Q: What does DFT-r2SCAN give for BeCN$_2$ (I$\bar{4}$m2, #119)?
A: The bulk modulus is 126 GPa.

Q: What does DFT-r2SCAN give for Tm3Al5O12 (Pm)?
A: The bulk modulus is 192 GPa.

Q: What does r2SCAN+U+rVV10 give for Ca5Ni4V6O24 (I4122)?
A: The bulk modulus is 114 GPa.

Q: What does DFT-r2SCAN give for TaSbO$_5$ (P2$_1$/c, #14)?
A: The bulk modulus is 143 GPa.

Q: What does DFT-r2SCAN give for FeCoSi$_2$ (P2$_1$, #4)?
A: The bulk modulus is 233 GPa.

Q: What does r2SCAN+rVV10 give for ordered Hg$_{0.25}$Zn$_{0.75}$Te (I$\bar{4}$2m, #121)?
A: The bulk modulus is 50 GPa.

Q: What does DFT-r2SCAN give for Sc10Zr5Ru10Ag9Al (I4)?
A: The bulk modulus is 133 GPa.

Q: What does DFT-r2SCAN give for Zn$_{29}$In$_2$O$_{32}$ (Amm2, #38)?
A: The bulk modulus is 152 GPa.

Task: estimate the r2SCAN+rVV10 result for silver dithionate (AgSO$_3$) (P321, #150).
Answer: bulk modulus 37 GPa

Q: What does r2SCAN+rVV10 give for NaLiMgSiTe4 (I-4)?
A: The bulk modulus is 23 GPa.

Q: What does DFT-r2SCAN give for ScMn5Ga7 (Imm2)?
A: The bulk modulus is 78 GPa.

Task: estimate the DFT-r2SCAN result for Cu$_3$Al$_2$Te$_5$ (Cmc2$_1$, #36).
Answer: bulk modulus 56 GPa

Task: estimate the DFT-r2SCAN result for Sc$_3$Hf$_2$B$_4$N$_3$ (P6$_3$/mmc, #194).
Answer: bulk modulus 229 GPa

Q: What does DFT (LDA) give for Ni$_4$Al$_3$Ge (Im$\bar{3}$m, #229)?
A: The bulk modulus is 191 GPa.

Q: What does r2SCAN+U give for GaCrMo$_2$O$_8$ (Immm, #71)?
A: The bulk modulus is 240 GPa.

Q: What does r2SCAN+U give for Pb$_3$V$_2$O$_9$ (P2$_1$/m, #11)?
A: The bulk modulus is 58 GPa.